{"compound": "Al4BiSb3(110)", "space_group": "P-43m, #215", "method": "r2SCAN+rVV10", "γ_surf [J/m2]": 0.71}
{"compound": "nickel diphosphide", "space_group": "Pnnm, #58", "method": "r2SCAN", "G [GPa]": 102, "tensile modulus [GPa]": 251}
{"compound": "CaGaAlTe4", "space_group": "I-4", "method": "r2SCAN+rVV10", "ΔH_f [eV per atom]": -0.80}
{"compound": "NiVTcO7", "space_group": "P-3, #147", "method": "r2SCAN+U+rVV10", "density [g/cc]": 4.39, "ΔE vs. competing phases [meV per atom]": 12}
{"compound": "lanthanum magnesium titanate", "space_group": "P21/c, #14", "system": "neutral v_O, O-rich", "method": "r2SCAN", "defect formation energy [eV]": 6.52}
{"compound": "HfCu3(20-21)", "space_group": "P63/mmc, #194", "method": "r2SCAN", "γ_surf [J/m2]": 1.75}
{"compound": "Ca3YF9", "space_group": "Pm-3m, #221", "method": "r2SCAN+rVV10", "density [g/cc]": 3.84, "ΔE vs. competing phases [meV per atom]": 89, "energy of cohesion [eV per atom]": 5.74}
{"compound": "ytterbium", "space_group": "Fm-3m, #225", "method": "r2SCAN", "density [g/cc]": 8.44, "ΔE vs. competing phases [meV per atom]": 34, "density of states at the Fermi level [per eV per atom]": 0.90, "experiment": "Yb (β (fcc), Fm-3m): density 6.966 g/cm³"}
{"compound": "HgAl2Te4", "space_group": "I-42m, #121", "method": "r2SCAN", "net magnetization [μB/atom]": 0.00}
{"compound": "Ti7Ta5Pd16", "space_group": "P4/mmm, #123", "method": "r2SCAN", "average volume per atom [Å³ per atom]": 15.7}
{"compound": "Ca2ErTaO6(001)", "space_group": "P21/c, #14", "method": "band alignment (HSE06, as a correction to r2SCAN)", "remark": "from the mean of two faces 1.2 eV apart; about 1.1 eV more on a face of like energy; 4f levels left out", "HSE06 valence band offset (hole barrier) from GaAs [eV]": 1.11}
{"compound": "NaPr2RuO6", "space_group": "P21/c, #14", "method": "r2SCAN", "remark": "4f moments left out", "net magnetization [μB/atom]": 0.00}